First-principles data

At the LDA level, a substitutional Hf impurity at the Nb site (14-fold site) in orthorhombic Nb3N (#62) (1 in 24) (remark: doubtful: it includes the strain energy of another functional's geometry) shows an energy of substitution of -0.4 eV.
According to HISS, a (010) thin film of Ag5Sn (about 9 Å thick ({110} on the underlying cubic axes)) (remark: doubtful) has a work function φ of 3.8 eV.
According to r2SCAN, a substitutional Sn impurity at the Pt site in L12 Mn3Pt (#221) (25% Sn) has a cell length a of 3.968 angstrom, a ⟨dNN⟩ (dopant site, 12-fold coordination) of 2.870 angstrom and an atomic volume change ΔΩ/Ω0 of 2.615 %.
According to HSE06, the (1 1 0) face of tetragonal Ag4CuZn5 (#123) (6.3 Å film) has a theoretical bandgap of 0.0 eV.
At the r2SCAN+D3(BJ) level, tetragonal HfS (#109) shows a formation energy of -1.8 eV per atom.
According to r2SCAN, the (1 0 0) face of orthorhombic Hf3NiGe2 (#62) (15.9 Å film) has a surface formation energy of 1.9 J/m².
According to r2SCAN+rVV10, a substitutional Co impurity at the Mn site in tetragonal MnPtPd2 (#123) (1 in 8) has an average DOS within approximately ±0.4 eV of the Fermi level of 0.754 states/eV per atom, a spin polarization around the Fermi energy of -13.38 %, a cell spin magnetic moment of 37.15 Bohr magnetons and a highest spin magnetic moment among all atomic sites of 4.209 Bohr magnetons.
According to HSE06, the (1 0 0) face of tetragonal UIr2Ge2 (#129) (4.1 Å film) (remark: not the ground state) has a magnetization M of 0.4 μB/atom.
According to r2SCAN, C38-type MnAlGe has a cell length a of 3.859 angstrom and a lattice parameter c of 5.987 angstrom. Measurements on it find a = 3.914, c = 5.933 Å (Cu2Sb type).
At the LDA level, an ultrathin sheet of rhombohedral YZnPS (#166) (1 layer) shows a VBM depth below vacuum of 6.3 eV.
At the LDA level, the (1 1 0) face of tetragonal MgAu2Bi (#123) (12.1 Å film) shows a work function φ of 4.5 eV.
At the MACE-MPA-0 (machine-learned potential) level, a neutral S vacancy (site 6 of 7) in In2Sn3S7 (P21/m) (48-atom cell, from the pure elements) shows an energy of formation of 0.9 eV.
According to MACE-MPA-0 (machine-learned potential), tetragonal ScZn2Ga (#123) has an arithmetic mean of the Voigt and Reuss shear moduli of 51.14 GPa, a Hill Young's modulus EH of 128.5 GPa, a C11 of 145.4 GPa, a C12 of 73.06 GPa, a C13 of 56.44 GPa and a C33 of 130.7 GPa.
According to optB88-vdW, a (10-10) thin film of Ti3Nb3GeSi2 (about 12 Å thick (on the ordered crystal's own axes), with Pb for the outermost Si) has an average DOS within approximately ±0.2 eV of the Fermi level of 0.819 states/eV per atom.
According to BEEF-vdW, orthorhombic La2Pt4CuSi3 (#21) has an average DOS within approximately ±0.4 eV of the Fermi level of 0.534 states/eV per atom.
At the HSE06 level, a neutral Br-site vacancy (2-fold site) in rhombohedral KBr3 (#166) (32-atom cell) shows a theoretical largest energy gap near the Fermi level of 2.850 eV, a theoretical electronic gap between occupied and empty levels of 0.159 eV, a cell spin magnetic moment of 1 Bohr magnetons and a highest spin magnetic moment among all atomic sites of 0.397 Bohr magnetons.
At the PBEsol level, Zr5GeN8 (I-4) shows a maximum zone-centre vibrational frequency of the computational cell of 683.1 cm^-1.
According to LDA, a substitutional Ti impurity at the vanadium site (site 3 of 3) in rhombohedral Hf2Ta2V3C7 (#160) (16.7% Ti) has an average DOS within approximately ±0.4 eV of the Fermi level of 0.359 states/eV per atom.
At the LDA level, a neutral Hf-site vacancy in trigonal HfPtSe2Te2 (#164) (24-atom cell) shows an average DOS within approximately ±0.4 eV of the Fermi level of 0.401 states/eV per atom.
According to PBEsol, a substitutional P impurity at the O site (next to 6 La) in cubic La3CdO4 (#221) (12.5% P) has an average DOS within approximately ±0.4 eV of the Fermi level of 0.348 states/eV per atom.
At the PBEsol level, monoclinic ordered CuCNSe0.5S0.5 (#6) (remark: doubtful) shows a conduction-band effective mass of 1.71 mₑ.
According to HSE06, tetragonal WPd2Ag (#123) has a formation energy of 0.0 eV per atom.
At the r2SCAN level, RuAl12 (Im-3) shows a cell length a of 7.464 angstrom, a calculated density of 3.393 g cm⁻³, an average nearest-neighbor distance of 2.694 angstrom and a separation of the closest pair of atoms of 2.694 angstrom.
According to r2SCAN, a substitutional Sb impurity at the Te site in stannite Cu2HgSiTe4 (#121) (1 in 16) has an energy of substitution of 0.8 eV.
At the PBEsol level, a substitutional Nb impurity at the Sn site in orthorhombic FeZnSnO4 (#74) (1 in 4) shows an average DOS within approximately ±0.4 eV of the Fermi level of 0.235 states/eV per atom, a spin polarization around the Fermi energy of -89.35 %, a cell spin magnetic moment of 15.11 Bohr magnetons and a highest spin magnetic moment among all atomic sites of 3.430 Bohr magnetons.
According to r2SCAN+rVV10, VTaCSe2 (P3m1) (remark: doubtful: it includes the strain energy of another functional's geometry) has a formation energy of -0.8 eV per atom.
At the r2SCAN level, a substitutional Br impurity at the Te site (site 3 of 3) in monoclinic ordered Sn0.5Ge0.5Se0.25Te0.75 (#8) (16.7% Br) shows a ⟨dNN⟩ (dopant site, 6-fold coordination) of 3.203 angstrom.
At the r2SCAN level, CmCl3 (P63/m) shows a theoretical bandgap of 3.6 eV.
At the LDA level, the (1 1 0) face of chalcopyrite CuGaSe2 (5.9 Å film) (remark: doubtful: it includes the strain energy of another functional's geometry) shows a surface formation energy of 0.6 J/m².
At the PBEsol level, Si4GeSn3 (Cmm2) shows an average DOS within approximately ±0.4 eV of the Fermi level of 0.090 states/eV per atom.
At the HSE06 level, orthorhombic Ca2Rh2In7Sn (#25) (middle pair) (remark: doubtful: it includes the strain energy of another functional's geometry) shows a defect–defect interaction energy (negative if attractive) of 0.173 eV.
According to HISS, the (1 1 0) face of tetragonal Ta3W5 (#123) (6.8 Å film) has a theoretical bandgap of 0.0 eV.